Calculated properties

## beta-MoSi2 (space group P6222)
PBEsol+DMFT results
largest lasting moment of a d shell in the paramagnet: 0.000 μB
largest instantaneous moment of a d shell: 1.678 μB

## KCrO2 (space group P63/mmc), neutral O vacancy, 32-atom cell
PBEsol+DMFT results
remark: not the ground state
largest lasting moment of a d shell in the paramagnet: 3.298 μB
largest instantaneous moment of a d shell: 3.446 μB

## MnGa$_{2}$S$_{2}$Se$_{2}$ (space group P1, No. 1), neutral $\mathrm{V_{Se}}$ center (site 1 of 2), 35 atoms/cell
PBEsol+DMFT results
largest lasting moment of a d shell in the paramagnet: 4.813 μB
largest instantaneous moment of a d shell: 4.833 μB

## SrNi$_{2}$As$_{2}$O$_{8}$ (space group R$\bar{3}$, No. 148)
PBEsol+DMFT results
largest lasting moment of a d shell in the paramagnet: 1.867 μB
largest instantaneous moment of a d shell: 1.903 μB

## FePt$_{3}$ (space group P4/mmm, No. 123), $\mathrm{Ni_{Fe}}$ center, 1/8 substitution
PBEsol+DMFT results
largest lasting moment of a d shell in the paramagnet: 2.916 μB
largest instantaneous moment of a d shell: 3.055 μB

## PdSiS3 (space group C2/m), Bi substituting for Pd, 1 in 6
PBEsol+DMFT results
largest lasting moment of a d shell in the paramagnet: 0.400 μB
largest instantaneous moment of a d shell: 0.841 μB

## Ti$_{2}$CF$_{2}$ (space group P$\bar{3}$m1, No. 164)
PBEsol+DMFT results
largest lasting moment of a d shell in the paramagnet: 0.120 μB
largest instantaneous moment of a d shell: 1.474 μB
mass enhancement of the quasiparticles: 1.206

## RhNiP(100) surface (space group P4/nmm, No. 129), thickness t = 5.2 Å
PBEsol+DMFT results
largest lasting moment of a d shell in the paramagnet: 0.076 μB
largest instantaneous moment of a d shell: 1.200 μB

## MgVO3 (space group Cmcm)
PBEsol+DMFT results
largest lasting moment of a d shell in the paramagnet: 1.012 μB
largest instantaneous moment of a d shell: 1.585 μB

## SrCaMnO$_{4}$ (space group I4mm, No. 107), neutral $\mathrm{Mn_{Sr}}$ center, 28 atoms/cell
PBEsol+DMFT results
largest lasting moment of a d shell in the paramagnet: 4.856 μB
largest instantaneous moment of a d shell: 4.870 μB

## NbPt2 (space group Immm)
PBEsol+DMFT results
largest lasting moment of a d shell in the paramagnet: 0.092 μB
largest instantaneous moment of a d shell: 1.720 μB
mass enhancement of the quasiparticles: 1.059

## V$_{3}$Mn$_{2}$Al$_{2}$ (space group R$\bar{3}$m, No. 166)
PBEsol+DMFT results
largest lasting moment of a d shell in the paramagnet: 0.538 μB
largest instantaneous moment of a d shell: 2.010 μB
mass enhancement of the quasiparticles: 1.542

## Ti2CrCo (space group Fm-3m), neutral Ti-on-Co antisite, 32-atom cell
PBEsol+DMFT results
largest lasting moment of a d shell in the paramagnet: 0.520 μB
largest instantaneous moment of a d shell: 2.002 μB

## Y$_{2}$Pd$_{2}$Au(100) surface (space group P4/mbm, No. 127), thickness t = 3.7 Å
PBEsol+DMFT results
largest lasting moment of a d shell in the paramagnet: 0.017 μB
largest instantaneous moment of a d shell: 0.734 μB
mass enhancement of the quasiparticles: 1.008

## Ti4C3O (space group Cmmm), B substituting for C (site 2 of 2), 1 in 12
PBEsol+DMFT results
largest lasting moment of a d shell in the paramagnet: 0.062 μB
largest instantaneous moment of a d shell: 1.505 μB

## CrNi3 (space group P63/mmc), neutral Ni-on-Cr antisite, 24-atom cell
PBEsol+DMFT results
largest lasting moment of a d shell in the paramagnet: 2.401 μB
largest instantaneous moment of a d shell: 3.034 μB

## HfNb$_{2}$TiO$_{8}$ (space group C2, No. 5), neutral $\mathrm{V_{O}}$ center (next to 2 Nb and 1 Ti), 36 atoms/cell
PBEsol+DMFT results
largest lasting moment of a d shell in the paramagnet: 0.934 μB
largest instantaneous moment of a d shell: 1.506 μB

## MnHfAs$_{2}$O$_{8}$ (space group I$\bar{4}$m2, No. 119), $\mathrm{Cl_{O}}$ center (2-fold site), 1/24 substitution
PBEsol+DMFT results
remark: not the ground state
largest lasting moment of a d shell in the paramagnet: 4.867 μB
largest instantaneous moment of a d shell: 4.880 μB

## NiAuTe$_{4}$ (space group P2/m, No. 10), $\mathrm{As_{Au}}$ center, 1/4 substitution
PBEsol+DMFT results
largest lasting moment of a d shell in the paramagnet: 0.108 μB
largest instantaneous moment of a d shell: 1.020 μB

## MgCu$_{6}$O$_{8}$ (space group Fm$\bar{3}$m, No. 225), neutral $\mathrm{O_{i}}$ center, 30 atoms/cell
PBEsol+DMFT results
largest lasting moment of a d shell in the paramagnet: 0.396 μB
largest instantaneous moment of a d shell: 0.962 μB

## Ni$_{7}$Ge (space group Fm$\bar{3}$m, No. 225), $\mathrm{Si_{Ge}}$ center, 1/4 substitution
PBEsol+DMFT results
largest lasting moment of a d shell in the paramagnet: 0.279 μB
largest instantaneous moment of a d shell: 1.046 μB

## Cr2Ag2SbS6 (space group C2/m)
PBEsol+DMFT results
largest lasting moment of a d shell in the paramagnet: 2.925 μB
largest instantaneous moment of a d shell: 3.179 μB

## CoPtIr$_{2}$Ge$_{2}$Si$_{6}$ (space group Pm, No. 6)
PBEsol+DMFT results
largest lasting moment of a d shell in the paramagnet: 0.034 μB
largest instantaneous moment of a d shell: 1.298 μB
mass enhancement of the quasiparticles: 1.023

## zircon-type LuVO$_{4}$ (space group I4$_{1}$/amd, No. 141)
PBEsol+DMFT results
largest lasting moment of a d shell in the paramagnet: 0.032 μB
largest instantaneous moment of a d shell: 1.476 μB